With HSE06, we obtain for monoclinic Ta3O6N (Cm) a minimum vertical separation between the two lowest conduction bands near the CBM (HSE06, up to 5 eV) of 0.31 eV.

With r2SCAN, we obtain for cubic Fe5Co3 (Im-3m) a modulus of elasticity in shear of 122 GPa and a Young's modulus of elasticity of 306 GPa.

With r²SCAN+U, we obtain for the (103) surface of SrMg24Zn4Ni3O32 (I4/mmm) (remark: perhaps lowered by a distortion) a surface energy γ of 1.53 J m-2.

With r²SCANh, we obtain for Mg15Zn8GeSe16S8 (P1) a calculated E_gap with SO coupling of 2.45 eV, a calculated density of 3.58 g/cc and a formation energy with respect to competing phases of 54 meV atom⁻¹.

With r²SCANh, we obtain for tetragonal SrBe8Cd7Sn16P32 (P-4) a calculated bandgap of 1.66 eV.

Calculations on Cs2CoSiO4 (Cmc21) with r²SCAN+U yield a minimum swap energy ΔE_swap over pairs of unlike atoms of 1.38 eV.

Calculations on brownmillerite-type Sr2In2O5 with r²SCAN+rVV10 yield a calculated density of 5.80 g/cc, a formation energy with respect to competing phases of 61 meV atom⁻¹ and a cohesion energy of 5.02 eV per atom.

With r2SCAN, we obtain for the hexagonal Li3PdCu3(11-20) surface (P6_3/m) a surface energy γ of 0.97 J m-2.

With r²SCAN+rVV10, we obtain for tetragonal MgGa2SnAs4 (I-42m) a modulus of elasticity in shear of 33 GPa and a Young's modulus of elasticity of 84 GPa.

Calculations on cubic Ti6AuGa (Pm-3) with r2SCAN (remark: the magnetic order is undecided) yield a max. atomic moment of 0.36 μ_B, a magnetization of 0.00 T, an absolute spin polarisation at the Fermi level of 0.00 % and a magnetic energy difference ΔE = E_other − E_FM (lowest-energy other order) of -2 meV per magnetic atom.

With r2SCAN, we obtain for the cubic Nb6GaSn(211) surface (Pm-3) a work function of 3.91 eV.

Calculations on orthorhombic YCu5Si3 (Pnma) with r2SCAN yield an incompressibility of 135 GPa.

With r2SCAN, we obtain for tetragonal AgBiOTe (P4/nmm) an E_form of -0.62 eV per atom.

With r2SCAN, we obtain for the tetragonal Sc3MgAg4(111) surface (P4/mmm) a surface energy γ of 1.23 J m-2.

Calculations on orthorhombic Ti4SiN2 (Cmcm) with r2SCAN yield a modulus of elasticity in shear of 118 GPa and a Young's modulus of elasticity of 297 GPa.

Calculations on the (100) surface of Zr2Ta3Ga2Ge2 (P21/c) with r2SCAN yield a surface energy γ of 1.81 J m-2.

With r2SCAN, we obtain for rhombohedral Zr2CO (R-3m) an incompressibility of 209 GPa.

With r²SCANh, we obtain for monoclinic Cu8Ga7SiO16 (C2/m) a calculated bandgap of 0.00 eV.

With r2SCAN, we obtain for Si2ON2 (Cmc21) an incompressibility of 136 GPa.

With a learned potential, on slabs that it relaxed and DFT didn't, we obtain for orthorhombic HfTaC (Pnma) a mean surface energy γ of the equilibrium morphology (slabs relaxed by ML force field, not by DFT) of 2.98 J m-2, a surface area share of the dominant form in the equilibrium morphology (slabs relaxed by ML potential, not DFT) of 30 %, a flatness of the Wulff polyhedron based on surface slabs relaxed only with a machine-learned force field of 1.061, an equilibrium crystal shape (ECS) elongation from MLFF-relaxed slabs without DFT relaxation of 1.02 and an ECS sphericity from MLFF-relaxed slabs without DFT relaxation of 0.96.

With r2SCAN, we obtain for hexagonal Cr5N6 (P6_3/mcm) a net spin moment of 0.00 Bohr magnetons per atom.

With r2SCAN, we obtain for the orthorhombic LiBa3Ru2O9(001) surface (Cmcm) an adsorption energy E_ads of H at the r2SCAN level of -1.605 eV, a CO adsorption energy (r2SCAN) of -0.22 eV and a r2SCAN adsorption energy of H relative to that of CO of -1.38 eV.

Calculations on trigonal Li3ScBi2 (P-3m1) with r2SCAN yield a net spin moment of 0.00 Bohr magnetons per atom.

With r2SCAN, we obtain for tetragonal Mg8NbPd40Sb7 (I4/mmm) a net spin moment of 0.00 Bohr magnetons per atom.

Calculations on monoclinic In5P3Te3 (Cm) with HSE06 yield an E_form of -0.35 eV per atom.

Calculations on orthorhombic MoIn31P32 (Cmm2) with r²SCAN+rVV10 yield a max. atomic moment of 1.54 μ_B and a magnetization of 0.02 T.

Calculations on the cubic Y2AgHg(331) surface (Fm-3m) with r2SCAN yield a work function of 3.28 eV.

Calculations on Sc5Ge2Te2 (Cmce) with PBEsol yield an E_form of -1.06 eV per atom.

With r2SCAN, we obtain for orthorhombic ScMnOs (Imma) a max. atomic moment of 3.28 μ_B, a magnetization of 0.00 T, an absolute spin polarisation at the Fermi level of 0.00 % and a magnetic energy difference ΔE = E_other − E_FM (lowest-energy other order) of -118 meV per magnetic atom.

Calculations on the hexagonal ScCrC2(20-23) surface (P6_3/mmc) with r2SCAN yield a surface energy γ of 2.17 J m-2.

Calculations on Ca4Al2N (I41/amd) with r2SCAN yield a net spin moment of 0.00 Bohr magnetons per atom.

Calculations on HfTa3Ga2 (P4/mmm) with r2SCAN yield a calculated density of 13.63 g/cc, a formation energy with respect to competing phases of 111 meV atom⁻¹, a cohesion energy of 6.25 eV per atom and a density of states at the Fermi level of 0.37 per eV per atom.